Computed values

According to DFT (r2SCAN), Fe1 Ge3 Ir4 Sr2 (P4̄m2, no. 115) (-0.75% uniaxial strain along [110]) has a computed band gap of 0.0 eV.
At the HSE12 level, As1 Au1 Cu1 K4 P1 (Cm, no. 8) (at 2 GPa) shows a computed band gap of 1.9 eV.
At the hybrid DFT (HSE06) level, La2AsPO8 (I-4) shows a computed band gap of 6.5 eV.
At the DD-r2SCANH level, Cs1 Na2 Sb1 Se4 (I4̄2m, no. 121) (-0.8% uniaxial strain along [100]) shows a computed band gap of 3.4 eV.
According to hybrid DFT (HSE06), Fe1 Li1 O3 Zn1 (C2, no. 5) has a computed band gap of 3.2 eV.
According to DFT (r2SCAN), Ba3 O9 Ru1 Ti1 Zr1 (Amm2, no. 38) has a computed band gap of 0.0 eV.
At the PBEsol+DMFT level, Fe5Al6 (Immm) (-0.5% biaxial strain in the (010) plane) shows a computed band gap of 0.0 eV.
According to LAK, Cu1 La3 Se7 Ti1 (P6₃, no. 173) has a computed band gap of 1.7 eV.
According to DFT (LDA), Cd1 Pb2 S1 Te2 (I4/mmm, no. 139) has a computed band gap of 0.0 eV.
At the mBJ level, C12H10Cl2HgN2O4 (P-1) shows a computed band gap of 3.5 eV.
At the vdW-DF-C09 level, Br4 Cs2 I2 W1 (I4/mmm, no. 139) shows a computed band gap of 0.0 eV.
According to HSE06+D3(BJ), C₂₆H₁₂Se₈ (P1̄, no. 2) has a computed band gap of 2.1 eV.